Crystal  Space group  System  Theory  Result
orthorhombic Ti3Ru  Immm  under biaxial strain of +2% in the (001) plane, other dimensions fixed  r²SCAN  density of states within about 0.2 eV of the Fermi level 1.028 states/eV per atom; mean Fermi velocity 2.621 10⁵ m/s; energy relative to the unstrained cell 13.77 meV/atom; mean in-plane stress, positive in tension 6.654 GPa
trigonal Pd2Ga3  P-3m1  in the Pd2Al3 lattice  r2SCAN-L  density of states within about 0.2 eV of the Fermi level 0.290 states/eV per atom